When F6SnTi (space group C2) is calculated with PBEsol, the bulk modulus K is 15 GPa.
When Al3Li2O6Pt (space group P63/mmc) is calculated with r2SCAN, the bulk modulus K is 176 GPa.
We ran r2SCAN+rVV10 on CsRbSiSnTe4 (space group P21/c) and found that its bulk modulus K is 15 GPa.
When Ca2GeSnTe4 (space group Cm) is calculated with r2SCAN, the bulk modulus K is 33 GPa.
We ran PBEsol on Ca6N14Ta7 (space group R-3) and found that its bulk modulus K is 202 GPa.
When AsB8P (space group R3m) is calculated with r2SCAN+rVV10, the bulk modulus K is 186 GPa.
When Li2NiSi (space group P42/mmc) is calculated with r2SCAN, the bulk modulus K is 91 GPa.
When Sr7LaBi6Br2 (space group Fm-3m) is calculated with r2SCAN+rVV10, the bulk modulus K is 34 GPa.